A (010) film of Co2Ni3As2 (about 11 Å thick (on the ordered crystal's own axes), with Fe for the outermost Co) was studied in N12, where its N(E) within ~0.2 eV of E_F equals 0.853 states/eV per atom, its spin polarization near E_F equals -12.11 % and its maximum spin magnetic moment on a single atom equals 2.225 μ_B.
Au4Ag5In (space group C2/m) was studied in SevenNet-l3i5 (machine-learned potential), where its B_0 equals 104 GPa.
A neutral Se vacancy in BaSeS (space group Cmcm) (30-atom cell) was studied in r²SCANh, where its theoretical maximum bandgap in the neighbourhood of the Fermi energy equals 2.187 eV and its theoretical HOMO-LUMO energy gap ΔE_HL equals 2.187 eV.
Within TASK, a neutral O vacancy (V(O)) (6-fold site) in magnesium manganese oxide (Mg6MnO8) (space group Fm-3m) (30-atom host supercell) is found to have a theoretical maximum bandgap in the neighbourhood of the Fermi energy of 2.154 eV and a theoretical HOMO-LUMO energy gap ΔE_HL of 0.000 eV.